DFT results

compound; space group; system; functional; remark; result
pentatitanium trisilicide (Ti5Si3); #193; Na_Ti, most stable of the symmetry-inequivalent sites, chemical-potential limits from the pure elements or the onset of spontaneous vacancies, other compounds neglected; r2SCAN; not checked against measurements; "solution energy (Ti-rich, Na from bulk Na) 2.92 eV; solution energy (Si-rich, Na from bulk Na) 1.62 eV"
silicon (Si); -; Bi_Si, most stable geometry for each charge state; r2SCAN; -; "relaxation volume (charge +1, Fermi level at the valence band top) 15.8 Å³; relaxation volume (charge +1, Fermi level at the conduction band bottom) 13.0 Å³; slope of the formation energy with tensile biaxial strain in the (001) plane (charge +1, Fermi level at the valence band top) -121 meV/%; slope of the formation energy with tensile strain under uniaxial stress along [110] (charge +1, Fermi level at the valence band top) -57 meV/%"
elementary step AlClF2* + * → AlF2* + Cl* on Al3Ta(110) with Al termination; -; -; RPBE//rev-vdW-DF2; this method puts whole depositions too far uphill; reaction energy (each species adsorbed separately) 0.61 eV
gaseous CrI3⁻; -; quintet, anion of: chromium triiodide; ωB97X-D3(BJ); -; zero-point energy 0.052 eV
(2×1)-reconstructed Si0.5Ge0.5(100) surface with each dimer atom terminated by one hydrogen atom; -; etch step (*GeH)(*Si)2SiF + HF(g) + H2O(g) → (*Si)2SiF2 + *GeH2 + H2O(g) (HF breaking the Si-Ge dimer bond, with H2O as the proton's relay), initial d(Si–F) = 1.62 Å, d(Si–Si) = 2.35 and 2.36 Å, d(Si–Ge) = 2.46 Å at the reacting Si, 2.46 Å bond cleaved, 1.22 nm² supercell; r2SCAN+rVV10; "its k-points omit Γ, so the gap may be too wide; one random arrangement of the alloy"; "computed gap of the thin slab with its surface states (before the step) 1.61 eV; computed gap of the thin slab with its surface states (after the step, with any gaseous product gone) 1.72 eV"
interstitial H in non-crystalline Ga-Zn oxide of metal ratio Ga:Zn = 1:1; -; sample #6 (162 atoms), Fermi level at the CBM, relative to ½H2; HISS; "a learned potential made the glass; not checked against measurements"; "formation energy at the most stable site (charge +1) -0.13 eV; formation energy at the most stable site (charge -1, counting only the hydride at -1) 0.03 eV"
wurtzite ZnO:Y with 8.33% cation-site substitution and 4.17% of cation sites vacant for charge compensation; -; unstressed, disorder represented by a single Zn42Y4O48 quasirandom cell; PBEsol; not checked against measurements; "lattice constant a 3.240 Å; lattice constant c 5.244 Å"
gas-phase dissociative electron attachment e⁻ + AlCl(NEtMe) → AlCl + NEtMe⁻; -; -; CCSD(T)//ωB97X-D3(BJ); not checked against measurements; thermochemical threshold energy at 0 K 1.27 eV